DFT-r2SCAN predicts that LiHfIrGe (space group F-43m) has a direction-averaged hole mass m_h (harmonic mean) of 0.613 m_0.